Computed values

HSE06 on r²SCAN geometries gives an O atom (bonded to 2 In, 1 Ga and 1 Zn; 2.96 Å from the defect) at interstitial H (charge -1; as a hydroxyl; nearest metals Ga at 2.4 Å, Ga at 2.5 Å, Zn at 2.8 Å, Ga at 2.9 Å and Ga at 3.1 Å) in amorphous form of InGaZnO4 (remark: such values missed their lab check; a learned potential made the glass; metals trap two of the electrons, and in HSE06 such forms are almost never as stable as charge +1) a ¹⁷O quadrupole coupling constant (C_Q) of -3.49 MHz.